hydroxylated monoclinic HfO2(-111), with 2.3 terminal OH and 2.3 bridging OH per nm², reaction O-H* + Ni(iPr-amd)2 → O-Ni(iPr-amd)* + HiPr-amd (first ligand exchange; iPr-amd = N,N'-diisopropylacetamidinato), 1.31 nm² cell | HSE06-D3(BJ)//r2SCAN+rVV10 (remark: not checked against measurements; crowded by its periodic images) | reactant adsorption energy (negative if bound): -2.14 eV
a-SiO₂ surface at a coverage of 4.1 F nm⁻², etch step (*O)2SiF2 + H2O(g) → (*O)SiF2(OH) + *OH (H2O breaking the Si-O back bond; once the site has reacted with 1 HF), reacting Si: initial d(Si-F) = 1.56, 1.57 Å, d(Si-O) = 1.60, 1.60 Å, 1.60 Å bond broken, 1.45 nm² supercell | RPBE//r2SCAN+rVV10 (remark: not checked against measurements; one patch of a glass that a learned potential made; one site of one small amorphous model; the surface is metastable, as it has a lower form) | E_ads of the reactant (negative if bound): 0.01 eV | E_rxn (product minus isolated reactants): -0.07 eV | E(product) − E(separated reactants) at the best site found: 0.04 eV
clean Ge(111)-2×2 with adatoms, reaction SnH4(g) → SnH3* + H* (dissociative adsorption; SnH3 goes to the Ge rest atom and H to the Ge adatom) at an adatom and the nearest rest atom (bare Ge and bare Ge), 1.66 nm² cell | RPBE//r2SCAN+rVV10 (remark: not checked against measurements) | reactant adsorption energy (negative if bound): 0.16 eV | energy change on going from the separated reactants to the product: -0.56 eV
Si0.5Ge0.5(100)-(2×1), with one H on each dimer atom, reaction Si-H* + Ti(NMe2)4 → Si-Ti(NMe2)3* + HNMe2 (ligand exchange on a hydrogen-ended surface), 1.22 nm² cell | rev-vdW-DF2//r2SCAN+rVV10 (remark: not checked against measurements; one random arrangement of the alloy) | reactant adsorption energy (negative if bound): -0.58 eV | E_rxn (separated products vs. separated reactants): -0.10 eV | E(adsorbed products) − E(separated reactants), before desorption: -0.18 eV | ΔE_des of the gaseous product: 0.08 eV
Si(110) surface with each topmost Si atom bonded to one F atom, etch step (*Si)(*SiF)SiF2 + F2(g) → (*Si)SiF3 + *SiF2 (F2 breaking the Si-Si chain bond; once the site has reacted with 1 F2), computational cell spanning 1.25 nm² in the surface plane | HSE06-D3(BJ)//r2SCAN+rVV10 (remark: not checked against measurements) | E_ads of the reactant (negative if bound): -0.06 eV | E(product) − E(separated reactants) at the best site found: -7.61 eV
LaF3(0001), ligand transfer F* + Ga(CH3)3 → CH3* + GaF(CH3)2, which hands CH3 to a top La atom (originally bonded to 9 F), 1.33 nm² cell | ωB97M-V//r2SCAN+rVV10 (remark: not checked against measurements) | reactant adsorption energy before reaction (negative means binding): -1.07 eV | energy of the adsorbed products relative to the separated reactants, before desorption: 0.64 eV
unpassivated surface of amorphous Al₂O₃, etch step ClF3(g) → ClF2 (on 1 Al and 1 O) + F (on 1 Al) (ClF3 breaking its Cl-F bond), computational cell spanning 1.11 nm² in the surface plane | r2SCAN+rVV10 (remark: not checked against measurements; one patch of a glass that a learned potential made) | E_ads of the reactant (negative if bound): -1.17 eV
5-coordinate surface site on α-AlF₃(011̄2), ligand transfer F* + Ga(NMe2)3 → NMe2* + GaF(NMe2)2, which hands NMe2 to a top Al atom (originally bonded to 5 F), simulation cell with a 1.92 nm² cross-section parallel to the surface | r2SCAN+rVV10 (remark: not checked against measurements) | reactant adsorption energy before reaction (negative means binding): -3.50 eV | energy of the adsorbed products relative to the separated reactants, before desorption: -2.68 eV | energy change of reaction at infinite separation of reactants and products, using the lowest-energy form of the surface found: 0.49 eV
(0001) face of β-Si₃N₄ bearing 6.0 NH₂ and 6.0 NH per 100 Å², reaction N-H* + SiMe(OMe)3 → N-SiMe(OMe)2* + MeOH (first ligand exchange), calculated in a cell of 1.50 square nanometers | RPBE//r2SCAN+rVV10 (remark: not checked against measurements) | E_ads before reaction (negative = bound): 0.25 eV | energy of reaction ΔE_r (reactants and products both separated): 0.59 eV | energy of reaction with all products still adsorbed, relative to the isolated reactants: 1.13 eV | energy required to desorb the gaseous product: -0.54 eV
OH-terminated anatase TiO₂(001) with 4.7 terminal OH groups per nm², reaction O-H* + GaMe3 → O-GaMe2* + CH4 (first ligand exchange), cell cross-section 1.28 nm² parallel to the surface | r2SCAN+rVV10 (remark: not checked against measurements) | reactant adsorption energy (negative if bound): -0.94 eV | E_rxn (separated products vs. separated reactants): -1.57 eV | reaction energy ΔE, separated reactants → separated products, at the most favorable site found: -2.17 eV | E(adsorbed products) − E(separated reactants), before desorption: -1.80 eV | ΔE_des of the gaseous product: 0.23 eV
bare In0.5Ga0.5As(110), etch step *GaBr + HBr(g) → *GaBr-Br + H (on 1 As), where Br is shared with Ga (HBr splitting its H-Br bond; once the site has reacted with 1 HBr), 1.46 nm² cell | r2SCAN+rVV10 (remark: not checked against measurements; the alloy is an ordered stand-in) | E_ads of the reactant (negative if bound): -0.72 eV | E_rxn (product minus isolated reactants): -0.63 eV
hydroxylated wurtzite ZnO(0001) surface with a bridging OH density of 5.6 nm⁻², reaction O-Sn(iPr)(NMe2)2* + H2O → O-Sn(iPr)(NMe2)(OH)* + HNMe2 (co-reactant's ligand exchange; following O-H* + Sn(iPr)(NMe2)3 → O-Sn(iPr)(NMe2)2* + HNMe2; the grafted Sn is bonded to one O and one OH of the surface), cell cross-section 1.08 nm² parallel to the surface | ωB97M-V//r2SCAN+rVV10 (remark: not checked against measurements; the polar slab has an unscreened field) | reactant adsorption energy (negative if bound): -1.05 eV | E_rxn (separated products vs. separated reactants): 0.02 eV | reaction energy ΔE, separated reactants → separated products, at the most favorable site found: -0.83 eV | E(adsorbed products) − E(separated reactants), before desorption: -1.00 eV | ΔE_des of the gaseous product: 1.03 eV
H-terminated GaN(0001), reaction B(C2H5)3(g) + H* → B(C2H5)2* + C2H6(g) (exchange with a surface group; the molecule's C atom bonds to the surface group's H atom, and the rest of the molecule stays on the surface) at a surface Ga atom, 3/4 ML H, 1.05 nm² supercell | rev-vdW-DF2//r2SCAN+rVV10 (remark: not checked against measurements) | reactant adsorption energy (negative if bound): -0.57 eV | E_rxn (separated products vs. separated reactants): 0.29 eV | E(adsorbed products) − E(separated reactants), before desorption: -0.13 eV | ΔE_des of the gaseous product: 0.42 eV